r²SCAN on HSE06 geometries run on zinc-blende GaP in F-43m, Pt on Ga's site, charge -2, spin 1/2, about Cs symmetry, nucleus: Pt with 4 P at 2.32 to 2.33 Å, part of the defect and with the most spin (remark: transition-metal guests' couplings missed their lab check; much of the isotropic part may be the PAW potential's error; the orbital term is left out, and may be large; in a test radical the isotropic part was over 25% off the all-electron value) finished: isotropic ¹⁹⁵Pt hyperfine coupling a = -71.9 MHz
r²SCAN+rVV10 run on bare Ge(100) with asymmetric dimers in a p(2×2) arrangement, reaction AlMe2* → AlMe* + Me* (further dissociation; following AlMe3 → AlMe2* + Me*; the grafted Al is bonded to two Ge of the surface), 1.28 nm² cell finished: length of the new C-Ge bond in the product = 1.98 Å
r²SCAN+rVV10 run on shorted metal-ferroelectric-metal structure of Pca2_1 HfO2(001) with Rh(110) as top and bottom electrodes, 8 cation planes thick, fcc Rh strained to fit the film, abrupt single-domain model, polarization counted from cubic fluorite, polarized from bottom to top, with one O moved from the film's outermost layer into the electrode at the top interface, one per 79 Å², neutral cell, planes counted from the interface that the polarization points away from (remark: not checked against measurements) finished: out-of-plane polar cation-anion offset in cation plane 2 = 0.29 Å, out-of-plane polar cation-anion offset in cation plane 3 = 0.30 Å, out-of-plane polar cation-anion offset in cation plane 4 = 0.29 Å, out-of-plane polar cation-anion offset in cation plane 5 = 0.30 Å, out-of-plane polar cation-anion offset in cation plane 6 = 0.30 Å, out-of-plane polar cation-anion offset in cation plane 7 = 0.32 Å
HSE06 + one-dimensional multiphonon theory run on 4H-silicon carbide in P63mc, #186, Mg–Ge defect pair (Mg_Si–Ge_Si), on the hexagonal site of Si and the quasi-cubic site of Si, net spin 3 μB at charge +1 and 2 μB at charge 0 (remark: the pair isn't bound at some charges; such values missed their lab check badly, and real capture can be far faster) finished: direct multiphonon capture cross-section at 300 K (hole capture at charge 0) = 3.2e-15 cm², direct multiphonon capture cross-section at 150 K (hole capture at charge 0) = 4.6e-15 cm², direct multiphonon capture cross-section at 450 K (hole capture at charge 0) = 2.6e-15 cm², direct multiphonon capture coefficient at 300 K (hole capture at charge 0) = 3e-08 cm³/s, activation energy of the capture cross-section near 300 K (hole capture at charge 0) = -0.01 eV
rev-vdW-DF2 run on alpha-phase Al2O3 with a clean exposed (1-102) plane, ordered monolayer of the amine C8H19N (R-NH2 → RNH2*, R = octyl), 2.74 molecules per nm², 2 per cell (remark: this kind of calculation missed its lab check; such changes were mostly too negative) finished: change in work function on coating (the step in the vacuum level, with no band bending) = -1.70 eV
r²SCAN+rVV10 with HSE06 band edges run on alpha-germanium selenide, Si-for-Se substitution (remark: a charge may not be stable) finished: transition level above valence band (+2/0) = 0.20 eV, transition level below conduction band (+2/0) = 1.15 eV
RPBE//r²SCAN+rVV10 run on hydroxylated MgO(111) (13.1 bridging OH/nm²) after OH → Br exchange at 9.8 sites per nm², reaction OH(surface) + 1/2 Br2(g) → Br(surface) + 1/2 O2(g) + 1/2 H2(g), 0.92 nm² cell (remark: not checked against measurements; a rebuilt layer, which a real surface needn't reach) finished: mean reaction energy (from zero up to this coverage) = 2.07 eV
HSE run on C in Fd-3m, O on C's site next to O on C's site, charge +1, spin 1/2, about Cs symmetry, nucleus: O with 3 C at 1.50 to 1.53 Å, part of the defect, 2.99 Å from the atom with the most spin finished: principal ¹⁷O hyperfine value (smallest in size) = -12.5 MHz, principal ¹⁷O hyperfine value (middle in size) = -12.5 MHz, principal ¹⁷O hyperfine value (largest in size) = -13.8 MHz, core-polarization part of the isotropic ¹⁷O hyperfine coupling = -0.31 MHz